Simulation summary

Q: What does SCC-DFTB+LJ (tight binding) give for C40H24S2 in P-1 (remark: doubtful)?
A: The hole conductivity effective mass (directional harmonic mean) is 6.831 m0.